We ran r2SCAN and r2SCAN+rVV10 on HfPbTl$_{2}$S$_{4}$ (#15) and found that its ε$_{inf}$ is 9.01, its ionic dielectric constant is 24.5, its refractive index n is 3.00, its birefringence δ is 0.092, its below-bandgap Fresnel reflectance is 0.250 and its optical polarizability is 35.1 Å³ per formula unit.
We ran r2SCAN and r2SCAN+rVV10 on TaCl$_{4}$ (tantalum(IV) chloride) (#12) and found that its ε$_{inf}$ is 4.05, its ionic dielectric constant is 2.38, its refractive index n is 2.01, its birefringence δ is 0.478, its below-bandgap Fresnel reflectance is 0.113 and its optical polarizability is 14.6 Å³ per formula unit.
We ran r2SCAN on Cs2SnF6 (P-3m1) and found that its ε$_{inf}$ is 2.20, its ionic dielectric constant is 4.09, its refractive index n is 1.48, its birefringence δ is 0.020, its below-bandgap Fresnel reflectance is 0.038 and its optical polarizability is 11.9 Å³ per formula unit.
We ran HSE06 on MnTlF$_{4}$ (#15) and found that its ε$_{inf}$ is 3.02, its refractive index n is 1.74, its birefringence δ is 0.008, its below-bandgap Fresnel reflectance is 0.073 and its optical polarizability is 8.71 Å³ per formula unit.